formula & space group & method & remark & result \\
\hline
trigonal CaMg$_{2}$S$_{3}$ & P$\bar{3}$m1 & DFT-PBEsol & - & elastic constant C13 42.40 GPa; elastic constant C33 134.3 GPa; elastic constant C44 50.12 GPa; Poisson's ratio (Hill average) 0.232; longitudinal speed of sound in a polycrystal 7.078 km/s; transverse speed of sound in a polycrystal 4.179 km/s \\
trigonal Sc$_{2}$O$_{2}$Se & P$\bar{3}$m1 & GAM & - & elastic constant C13 78.01 GPa; elastic constant C33 200.1 GPa; elastic constant C44 67.51 GPa; Poisson's ratio (Hill average) 0.279; longitudinal speed of sound in a polycrystal 6.612 km/s; transverse speed of sound in a polycrystal 3.663 km/s \\
Sr4CaTe5 & I4/mmm & DFT-PBEsol & - & elastic constant C13 10.97 GPa; elastic constant C33 87.87 GPa; elastic constant C44 15.33 GPa; Poisson's ratio (Hill average) 0.245; longitudinal speed of sound in a polycrystal 3.694 km/s; transverse speed of sound in a polycrystal 2.145 km/s \\
tetragonal TiAgZnCd & P4mm & DFT-PBEsol & - & elastic constant C13 93.84 GPa; elastic constant C33 140.3 GPa; elastic constant C44 66.69 GPa; Drude plasma energy (mean over directions) 4.781 eV; Drude plasma energy (in the basal plane) 5.215 eV; Drude plasma energy (along c) 3.769 eV \\
rhombohedral In$_{3}$ScO$_{6}$ & R$\bar{3}$ & DFT-PBEsol & - & elastic constant C13 125.5 GPa; elastic constant C33 204.6 GPa; elastic constant C44 63.72 GPa; Poisson's ratio (Hill average) 0.333; longitudinal speed of sound in a polycrystal 6.185 km/s; transverse speed of sound in a polycrystal 3.092 km/s \\
BeZn3S3Te & P3m1 & DFT-PBEsol & - & elastic constant C13 40.78 GPa; elastic constant C33 152.8 GPa; elastic constant C44 25.73 GPa; Poisson's ratio (Hill average) 0.303; longitudinal speed of sound in a polycrystal 5.036 km/s; transverse speed of sound in a polycrystal 2.675 km/s \\
tetragonal ordered SrS$_{0.2}$Se$_{0.8}$ & I4/mmm & DFT-PBEsol & - & elastic constant C13 15.41 GPa; elastic constant C33 109.6 GPa; elastic constant C44 22.23 GPa; Poisson's ratio (Hill average) 0.234; longitudinal speed of sound in a polycrystal 4.404 km/s; transverse speed of sound in a polycrystal 2.594 km/s \\
tetragonal MgY$_{2}$Sc & P4/mmm & hybrid DFT (HSE06) & - & elastic constant C13 40.09 GPa; elastic constant C33 51.62 GPa; elastic constant C44 49.74 GPa; Poisson's ratio (Hill average) 0.260; longitudinal speed of sound in a polycrystal 4.699 km/s; transverse speed of sound in a polycrystal 2.676 km/s \\
tetragonal Mg$_{3}$Y$_{2}$Mn & P4/mmm & DFT (r2SCAN) & doubtful: it relaxed to a cell whose proportions differ from the given one's by over 8% & elastic constant C13 41.43 GPa; elastic constant C33 58.95 GPa; elastic constant C44 45.40 GPa; largest spin moment on one atom 4.431 μB; Poisson's ratio (Hill average) 0.265; longitudinal speed of sound in a polycrystal 4.767 km/s \\
tetragonal HfTiNbSn & P4mm & DFT-PBEsol & - & elastic constant C13 96.97 GPa; elastic constant C33 190.3 GPa; elastic constant C44 75.00 GPa; Drude plasma energy (mean over directions) 3.971 eV; Drude plasma energy (in the basal plane) 4.126 eV; Drude plasma energy (along c) 3.643 eV \\
tetragonal FeNi$_{2}$MgN & P4/mmm & DFT-PBEsol & - & elastic constant C13 122.7 GPa; elastic constant C33 322.5 GPa; elastic constant C44 82.35 GPa; largest spin moment on one atom 1.099 μB; Poisson's ratio (Hill average) 0.300; longitudinal speed of sound in a polycrystal 6.778 km/s \\
B2NP & P-4m2 & vdW-DF3-opt2 & - & elastic constant C13 118.0 GPa; elastic constant C33 470.6 GPa; elastic constant C44 231.6 GPa; Poisson's ratio (Hill average) 0.152; Vickers hardness (empirical estimate) 31.48 GPa; longitudinal speed of sound in a polycrystal 12.59 km/s \\